[HSE06+D3] hafnium tin selenide Hf2SnSe6 in C2/m, No. 12, 2D sheet, thickness 1 layer: conduction band minimum below the vacuum level = 5.2 eV
[LDA] Al6As5Sb in C222, No. 21, neutral arsenic-site vacancy (VAs) (site 2 of 3), 24-atom cell, chemical potentials of the pure elements (remark: doubtful: it includes the strain energy of another functional's geometry): formation energy E_f = 4.0 eV
[EAM (force field)] Co-Pt-Ni compound Co4PtNi8 in C2/m, No. 12 (remark: without LO-TO splitting): ω_max(Γ) = 309 cm⁻¹
[r2SCAN] Mg-Pt-Ag-Pd compound Mg2PtAg2Pd in Pm, No. 6: mass per unit volume = 9.555 g cm⁻³, mean NN distance = 2.761 Å, average distance d_avg from Pd to the 12 nearest atoms = 2.865 Å, average distance d_avg from Ag to the 12 nearest atoms = 2.848 Å
[BEEF-vdW] Ti-Nb-Co-Ni compound TiNb5Co4Ni2 in Imm2, No. 44: calculated E_gap = 0.0 eV
[PBEsol] Mg-Ir-Co-Al compound MgIrCoAl in F-43m, No. 216, (110) face, t_film = 12.6 Å: net magnetization = 0.1 μ_B/atom
[r2SCAN] Ag-Cu compound AgCu7 in I4/mmm, No. 139, (100) face, t_film = 9.1 Å: E_surf = 1.6 J/m²
[r2SCANh] calcium aluminum oxide CaAl2O4 in P2_1/m, No. 11, titanium-for-calcium substitution (TiCa), 1 out of 4: calculated energy separation between the highest filled and lowest empty states = 3.109 eV, net spin magnetic moment per cell = 2 μ_B, largest atomic spin magnetic moment = 1.550 μ_B
[SevenNet-l3i5 (machine-learned potential)] GdCuO2 in R-3m: second-order elastic constant C44 = 12.59 GPa, polycrystalline Poisson's ratio ν (Hill average) = 0.378
[LAK] InSb in Cmcm, Co substituting for In (site 1 of 2), 16.7% Co (remark: doubtful: the cells may differ in a second way, such as a distortion that only some of them made, so their differences needn't come from the stated change): density of states within about 0.4 eV of the Fermi energy = 0.443 states/eV per atom
[MS2] Ca-Hf-Zr-Ir compound Ca2HfZr3Ir4 in C222, No. 21: density of states within about 0.4 eV of the Fermi energy = 0.632 states/eV per atom
[rev-vdW-DF2] SnSb2TeSe3 in P1, No. 1: atomic volume = 29 Å³ per atom